Computed values

Task: estimate the DFT (r2SCAN) result for Zr$_{6}$AlGe (Cm) (remark: the magnetic order is undecided).
Answer: maximum local moment m$_{max}$ 0.13 μ_B, abs((N_↑ − N_↓)/(N_↑ + N_↓)) at E$_{F}$ 0.00 % and lowest energy among non-FM spin configurations, referenced to FM 3 meV per magnetic atom

Task: estimate the DFT (r2SCAN) result for MgW$_{2}$CN$_{2}$ (R-3m).
Answer: ρ 12.11 g cm⁻³, E$_{coh}$ per atom 6.49 eV/atom and D(E$_{F}$) 0.046 per eV per atom

Q: What does a test of r2SCAN+U's magnetic order (no splitting calculated) give for Cu$_{2}$NiO$_{2}$ (C2/c) (remark: not an altermagnet)?
A: The HSE06 mean altermagnetic band splitting is 0.000 eV.

Task: estimate the r2SCAN+DMFT at 600 K with a fixed double counting, paramagnetic result for Li$_{2}$LaFe$_{4}$As$_{4}$ (I4/mmm) (double counting: fixed, bands: r2scan, kelvin: 600).
Answer: DMFT spectral gap in the paramagnetic state 0.0 eV, largest long-lived local moment along one axis in paramagnetic DMFT 1.30 μ_B and largest instantaneous local magnetic moment along one axis from DMFT 2.16 μ_B

Q: What does DFT (r2SCAN) give for Ti$_{3}$Rh$_{5}$ (Pbam)?
A: The net magnetization is 0.00 μB per atom.

Task: estimate the r2SCAN+D4 result for Hf2SeBr2 (P63/mmc).
Answer: volume 22.6 Å^3/atom

Task: estimate the r2SCAN+rVV10 result for YAlSiTe (P3m1).
Answer: heat of formation -0.78 eV/atom

Q: What does r2SCAN+U give for CoBO3 (R-3c)?
A: The heat of formation is -1.88 eV/atom.

Q: What does PBEsol+DMFT at 600 K with a fixed double counting give for FeNi$_{4}$Al$_{6}$ (Immm) (double counting: fixed, bands: pbesol, kelvin: 600)?
A: The proportion of states on the magnetic ions at the poorer edge of the DMFT band gap, defined as 0 if the gap is absent or set by a broad band is 0.00 %.

Q: What does r2SCAN+rVV10 give for Bi2Te3-type indium(III) telluride (NM calculation)?
A: The ρ is 6.57 g cm⁻³, the E$_{coh}$ per atom is 2.93 eV/atom and the D(E$_{F}$) is 0.218 per eV per atom.
As measured, In2Te3 (F-43m) has a density of 5.8 g/cm³ and a cohesive energy of 2.72 eV per atom (heats of formation).

Q: What does hybrid DFT (HSE06) give for Li$_{6}$Ni$_{3}$Fe$_{5}$CrO$_{15}$ (P-1)?
A: The calculated minimum direct band gap is 3.20 eV, the ρ is 4.88 g cm⁻³ and the signed distance to the hull of all other phases (positive above) is 36 meV per atom.

Q: What does r2SCANh give for YCoHfN$_{3}$ (C2/m)?
A: The net magnetization is 0.00 μB per atom.